Q: What does r2SCAN give for monoclinic Nb2TiC2 (C2/c)?
A: The E_form is -0.70 eV atom⁻¹.

In the lab, Si3N4 (β, P63) shows a formation enthalpy of -852 kJ/mol, or -1.261 eV/atom.
Q: What does r2SCAN give for hexagonal Si3N4 (P6/m)?
A: The E_form is -1.17 eV atom⁻¹.

Q: What does r²SCAN+rVV10 give for tetragonal ordered In0.5Al0.5Te (I-42d)?
A: The E_form is -0.36 eV atom⁻¹.

Task: estimate the r²SCAN+rVV10 result for monoclinic TaCo24Se50 (C2/m).
Answer: E_form -0.33 eV atom⁻¹

Task: estimate the r2SCAN result for monoclinic CuP15 (P21/m).
Answer: E_form -0.03 eV atom⁻¹

Q: What does r2SCAN give for trigonal Rh3Mg2Sc (P-3m1)?
A: The E_form is -0.73 eV atom⁻¹.

Q: What does r2SCAN give for rhombohedral MgSiN2 (R-3m)?
A: The E_form is -1.08 eV atom⁻¹.

Q: What does r²SCAN+rVV10 give for orthorhombic Ga2SiSe5 (C2221)?
A: The E_form is -0.56 eV atom⁻¹.